Simulation summary

When an isolated sheet of Sn2S3Se [Pmc21, no. 26] (2L) is calculated with PBE+D3(BJ), the energy of cleavage is 0.34 J m⁻².
When InGaAs2 [Cm, no. 8] is calculated with PET-MAD-S 1.6 (machine-learned potential), the mean atomic volume is 25.6 Å^3/atom.
We ran GGA-PBEsol on Al3PAs2 [P3m1] and found that its computed band gap Eg is 1.26 eV.
When the (1 1 0) facet of CuAu-type NaBi (film thickness 14.4 Å) is calculated with r²SCAN, the DOS within ~0.2 eV of EF is 0.421 states/eV per atom.
We ran WC on a C dopant on a N site (site 1 of 5) in Sc5Al3N8 [P-6m2, no. 187] (12.5% C doping) (remark: doubtful: the moment doesn't fit the electron count, so bands are partly filled on this k-mesh) and found that its net magnetic moment of the simulation cell (spin only) is 0.891 Bohr magnetons and its largest single-site spin moment (m_max) is 0.291 Bohr magnetons.
When a film with its surfaces parallel to the (101) planes of BaFe2As2 (slab thickness of about 8 Å) is calculated with GGA-PBE (remark: doubtful), the lattice parameter a is 3.972 Å, the unit-cell edge length b is 13.26 Å, the mean nearest-neighbour (NN) spacing is 2.489 Å and the out-of-plane distance between the outermost atoms is 5.699 Å.
We ran optB86b-vdW on an isolated sheet of HfTiS4 and found that its IP is 6.25 eV.
We ran r²SCAN on BaGa3Au2 [P-3m1, no. 164] and found that its DOS within ~0.4 eV of EF is 0.416 states/eV per atom.
When RbSnBr3 [R-3m, no. 166] is calculated with GGA-PBE, the lattice parameter a is 8.297 Å, the lattice parameter c is 10.15 Å, the D_calc is 3.652 g/cm³, the mean nearest-neighbour (NN) spacing is 3.176 Å and the avg. distance from Rb to its 12 NNs is 4.148 Å.
When a neutral Li vacancy defect (site 1 of 2) in Li3Zn2SbO6 [C2/m, no. 12] (relative to the pure elements, supercell of 36 atoms) is calculated with GGA-PBE, the ΔEf is 4.29 eV.
When the (0 0 1) facet of AuInSn [C2/m, no. 12] (film thickness 17.4 Å) is calculated with GGA-PBE, the mean nearest-neighbour (NN) spacing is 2.869 Å, the slab thickness between the outermost nuclei is 14.56 Å and the shortest interatomic contact is 2.819 Å.
When θ-TaN [P-6m2] is calculated with SevenNet-0 (machine-learned potential), the heat of formation is -1.03 eV per atom. As measured, TaN (phase not stated) has a formation enthalpy of -252 kJ/mol (298 K).
We ran HSE06@PBE on SnSiC2 [R3m, no. 160] and found that its computed band gap Eg is 1.75 eV.
We ran GGA-PBE on the (1 0 0) facet of Mg5ZnO6 [C2/m, no. 12] (film thickness 4.5 Å) and found that its IP is 3.92 eV.
When a film with its surfaces parallel to the (001) planes of Co3Se4 (slab thickness of about 11 Å) is calculated with GGA-PBEsol, the lattice parameter a is 3.518 Å, the unit-cell edge length b is 11.53 Å, the mean nearest-neighbour (NN) spacing is 2.270 Å and the out-of-plane distance between the outermost atoms is 9.827 Å.
We ran PET-OMat-S+D3(BJ) (machine-learned potential) on Sr2AlIn3S8 [Pm] and found that its GH is 20.92 GPa, its Hill-averaged Young's modulus is 53.00 GPa, its highest Gamma-point phonon wavenumber of the calculated cell is 448.5 cm^-1, its mixing energy relative to SrIn2S4 and SrAl2S4 in the Cccm structure is 8.699 meV per atom, its VRH Poisson's ratio is 0.267 and its polycrystalline longitudinal sound velocity is 4.137 km s⁻¹.